{"formula": "TaZrSi", "sg": "I4/mmm, No. 139", "xc": "GAM", "density of states within about 0.2 eV of the Fermi energy [states/eV per atom]": 0.461}
{"formula": "Pd2AuGa2", "sg": "P4/mbm", "case": "(100) surface, 10.7 Å film", "xc": "r2SCAN+SOC", "remark": "doubtful", "density of states within about 0.2 eV of the Fermi energy [states/eV per atom]": 0.442}
{"formula": "tritin tetraoxide", "sg": "P2_1/c, No. 14", "case": "Sn-site Ti (TiSn) (6-fold site), substituted fraction x = 1/12", "xc": "rVV10", "substitution energy [eV]": -4.11}
{"formula": "AlV3Zr2", "sg": "R-3m, No. 166", "case": "Zr-site Mo (Mo_{Zr}), 25% Mo doping", "xc": "vdW-DF-cx", "density of states within about 0.4 eV of the Fermi energy [states/eV per atom]": 1.295}
{"formula": "Ni3CoFe", "sg": "R3m, No. 160", "case": "(11-20) slab, 4.9-Å-thick slab", "xc": "PBEsol", "net spin moment [μ_B/atom]": 1.34}
{"formula": "Pd4Hf3Mg", "sg": "P4/mmm, No. 123", "case": "neutral missing Hf atom (VHf) (site 3 of 3), 32-atom simulation cell, with respect to the elemental phases", "xc": "PBEsol", "energy of formation [eV]": 1.60}
{"formula": "WScRa2O6", "sg": "Fm-3m, No. 225", "case": "neutral W-on-Sc antisite (WSc), 40-atom simulation cell, with respect to the elemental phases", "xc": "r2SCAN", "energy of formation [eV]": 6.03}
{"formula": "Ba3Se2Po", "sg": "P-3m1, No. 164", "xc": "PET-MAD-S 1.6+D3(BJ) (machine-learned potential)", "G_VRH [GPa]": 21.16, "isotropic Young's modulus in the Voigt–Reuss–Hill (VRH) scheme [GPa]": 53.53, "elastic stiffness constant C11 [GPa]": 65.67, "elastic stiffness constant C12 [GPa]": 21.29, "elastic stiffness constant C13 [GPa]": 28.09, "elastic stiffness constant C33 [GPa]": 55.18}
{"formula": "BiIn2Sr", "case": "(100) surface slab, ~10 Å thick, indexed on the ordered crystal's axes, outermost In replaced by Al", "xc": "HISS+SOC", "calculated energy band gap [eV]": 0.00}
{"formula": "Sn2TaTi3", "sg": "P-3m1, No. 164", "xc": "HSE06", "density of states within about 0.2 eV of the Fermi energy [states/eV per atom]": 0.538}
{"formula": "FeMg2O4", "sg": "Fddd, No. 70", "case": "neutral O interstitial (O_{i}), simulation box of 28 atoms", "xc": "HSE06", "density of states within about 0.4 eV of the Fermi energy [states/eV per atom]": 0.120, "spin polarisation in the vicinity of the Fermi level [%]": 100, "total magnetization of the cell [μ_B]": 16, "largest atomic spin magnetic moment [μ_B]": 3.831}
{"formula": "Rh2ScSi", "sg": "I4/mmm, No. 139", "case": "(100) slab, 6.2-Å-thick slab", "xc": "HSE06", "density of states within about 0.2 eV of the Fermi energy [states/eV per atom]": 0.609}
{"formula": "Al3Ga4Ag", "sg": "C2/m, No. 12", "case": "(010) slab, 4.3-Å-thick slab", "xc": "r2SCAN+SOC", "remark": "doubtful: it includes the strain energy of another functional's geometry", "specific surface energy [J/m^2]": 0.75}
{"formula": "BiInAg", "sg": "Immm, No. 71", "case": "(100) slab, 8.3-Å-thick slab", "xc": "SOGGA", "workfunction [eV]": 4.08}
{"formula": "Al8Mg3Ca", "sg": "P3m1, No. 156", "case": "Al-site Sn (SnAl) (site 4 of 4), substituted fraction x = 1/24", "xc": "r2SCAN", "a-axis lattice constant [angstrom]": 5.564, "length of lattice vector c [angstrom]": 8.753, "avg. dopant–NN distance (12 neighbors) [angstrom]": 3.047, "relative change in volume per atom [%]": 1.554}
{"formula": "WNb2S6", "sg": "C2/m, No. 12", "xc": "LDA", "density of states within about 0.4 eV of the Fermi energy [states/eV per atom]": 0.350}
{"formula": "Ta2NbW4", "sg": "Cm", "case": "neutral Nb-on-Ta antisite (14-fold site), 28-atom cell, from the pure elements", "xc": "PET-OMAD-S (machine-learned potential)", "energy of formation [eV]": 0.03}
{"formula": "TaNb3Ni2Si4", "sg": "Cm", "xc": "RPA@r2SCAN", "mixing energy relative to Nb2NiSi2 and Ta2NiSi2 in the Immm structure [meV per atom]": -0.668}
{"formula": "Co2AuNi5", "sg": "I4/mmm, No. 139", "xc": "HSE06", "net spin moment [μ_B/atom]": 1.05}
{"formula": "BaBi2Al2O7", "sg": "R32", "xc": "HSE06", "calculated maximum bandgap in the neighbourhood of the Fermi energy [eV]": 4.644, "calculated electronic gap between occupied and empty levels [eV]": 4.644}
{"formula": "SnGe2Si4C3", "sg": "Cm", "xc": "PET-MAD-S 1.6 (machine-learned potential)", "elastic Debye temperature θD [K]": 553.3}
{"formula": "ordered Mg0.5Zn0.5Se", "sg": "Pmc2_1, No. 26", "case": "Se-site Cl (ClSe) (site 2 of 2), substituted fraction x = 1/16", "xc": "PET-OMat-S (machine-learned potential)", "substitution energy [eV]": 0.13}
{"formula": "Cu3Co7", "sg": "P3m1, No. 156", "xc": "MVS", "density of states within about 0.4 eV of the Fermi energy [states/eV per atom]": 0.719, "spin polarisation in the vicinity of the Fermi level [%]": -63.45, "largest atomic spin magnetic moment [μ_B]": 1.834}
{"formula": "MgZr6Sn", "sg": "P-6m2", "xc": "HSE06", "density of states within about 0.4 eV of the Fermi energy [states/eV per atom]": 0.610}
{"formula": "RhLiRb2Br6", "sg": "P-3m1, No. 164", "case": "(11-20) slab, 14.5-Å-thick slab", "xc": "HSE06", "calculated energy band gap [eV]": 2.85}
{"formula": "Ni10PtPdFe4", "sg": "P2/m, No. 10", "xc": "MACE-MPA-0 (machine-learned potential)", "formation energy from the elements [eV per atom]": -0.10}
{"formula": "K2HOBr", "sg": "P2_1/m, No. 11", "case": "(100) slab, 19.0-Å-thick slab", "xc": "HSE06", "calculated energy band gap [eV]": 4.79}
{"formula": "ordered K0.5Li0.5TaO3", "sg": "R3, No. 146", "xc": "LDA", "maximum phonon frequency at Γ (simulation cell) [1/cm]": 960.7}
{"formula": "TiCsTe2", "sg": "C2/c, No. 15", "case": "neutral missing Ti atom (VTi), simulation box of 32 atoms", "xc": "r2SCAN", "total magnetization of the cell [μ_B]": 4, "largest atomic spin magnetic moment [μ_B]": 0.964}
{"formula": "CoNi8", "sg": "I4/mmm", "case": "Li substituting for Ni (next to 1 Co and 11 Ni), 1 in 24", "xc": "r2SCAN", "density of states within about 0.4 eV of the Fermi energy [states/eV per atom]": 1.031, "spin polarisation in the vicinity of the Fermi level [%]": -72.95, "total magnetization of the cell [μ_B]": 22.43, "largest atomic spin magnetic moment [μ_B]": 2.071}
{"formula": "Heusler SnCuRh2", "sg": "Fm-3m, No. 225", "case": "(110) slab, 8.7-Å-thick slab", "xc": "PBEsol", "workfunction [eV]": 4.80}
{"formula": "CoHfSi", "sg": "P4/nmm, No. 129", "xc": "PBEsol", "density of states within about 0.4 eV of the Fermi energy [states/eV per atom]": 0.665}